| Formula | Space group | Case | Method | Result |
|---|---|---|---|---|
| WMo3Se4Te4 | P3m1 | Bi substituting for Te (site 1 of 4), 1 in 16 | rev-vdW-DF2 | ΔE_sub 1.3 eV |
| Ga4TeSe2S | P3m1, No. 156 | germanium atom occupying a gallium lattice site (site 3 of 4), on 1 of 16 sublattice sites | PBE+D3(BJ) | a-axis lattice constant 3.831 angstrom; c 15.96 angstrom; doped-site bond distance d_avg, averaged over the 4 nearest neighbours 2.499 angstrom; relative change in volume per atom -0.242 % |
| Sn2Ge2H | - | freestanding sheet | DFT-LDA | D(E) averaged from about 0.2 eV below to about 0.2 eV above E_F 0.021 states/eV per atom |
| In2C3N6 | R-3c | - | GGA-PBEsol | highest Gamma-point phonon wavenumber of the calculated cell 2222 cm^-1 |
| orthorhombic TiNiSi (100) surface | Pnma, No. 62 | film 9.1 angstroms in thickness | GGA-PBEsol | surface energy σ 2.9 J/m² |
| HfO2 | P42/nmc | (100) surface, 10.8 Å film | GGA-PBE | ionization energy 5.8 eV |
| Y-Ru compound Y5Ru2 | C2/c, No. 15 | - | GGA-PBEsol | atomic volume 25 Å³ per atom |
| NbC | F-43m | (110) surface, 5.1 Å film | r²SCAN | D(E) averaged from about 0.2 eV below to about 0.2 eV above E_F 0.579 states/eV per atom |